* Q³ α-cristobalite SiO2(101) surface (4.9 SiOH nm⁻²), band of the Si-O stretch of OH bonded to Si (mixed with the bend of OH bonded to Si; motion of the slab's own bonds; 4 modes per cell) at the reacting site before the step O-H* + HfCp(NMe2)3 → O-Hf(C5H5)(NMe2)2* + HNMe2, 1.6 nm² cell: r2SCAN+rVV10 (remark: such values missed their lab check in r2SCAN+rVV10) position of the band's lowest-lying mode in the harmonic approximation 890 cm⁻¹, ω_harm (highest mode of the band) 923 cm⁻¹, harmonic wavenumber ν̃ probed by a surface-normal electric field 920 cm⁻¹, harmonic wavenumber for an electric field parallel to the surface 905 cm⁻¹
* clean AlAs(110), band of the rock of CH3 bonded to C (mixed with the C-C stretch of CH3 bonded to C; the 3rd highest in wavenumber of 3 such; 3 modes per cell) at the reacting site after the step AsH2C(CH3)3(g) → AsHC(CH3)3* + H* (at two bonded surface atoms (bare Al and bare As)), 1.4 nm² cell: r2SCAN+rVV10 (remark: the product may have lower forms) position of the band's lowest-lying mode in the harmonic approximation 942 cm⁻¹, ω_harm (highest mode of the band) 959 cm⁻¹